First-principles data

1. hydroxylated (0001) surface of α-Al2O3 with a bridging OH density of 15.3 nm⁻², C atom (in C13H17HfO; bonded to H and 2 C; one of 3 alike) of the adsorbed product of the step O-H* + Hf(MeCp)2Me(OMe) → O-Hf(MeCp)2(OMe)* + CH4, surface coverage 0.73 nm⁻²: r²SCAN ΔSCF on r²SCAN+rVV10 geometries (remark: not checked against measurements; the product may have lower forms) core-level C 1s binding-energy shift (relative to C bonded to H, 2 C and Hf in gaseous Hf(MeCp)2Me(OMe), a mean over 4 such atoms) -2.63 eV, initial-state part of the C 1s shift (relative to C bonded to H, 2 C and Hf in gaseous Hf(MeCp)2Me(OMe), a mean over 4 such atoms) -1.92 eV, final-state (screening) part of the C 1s shift (relative to C bonded to H, 2 C and Hf in gaseous Hf(MeCp)2Me(OMe), a mean over 4 such atoms) -0.71 eV
2. an O vacancy in amorphous In-Sn oxide (In:Sn = 5:1), mean over sites: HSE (remark: a learned potential made the glass; probably too shallow; leaves out levels buried in the valence band, so may be too shallow; some of its traps are shallow in r2SCAN, and may ionise in a larger cell) ε_def − E_CBM (occupied Kohn-Sham level), q = 0 -0.64 eV